Cs$_{2}$GeI$_{4}$ (I4/mmm), (100)-oriented surface, 11.6 Å thin film / DFT (PBEsol) / specific surface energy: 0.13 J/m²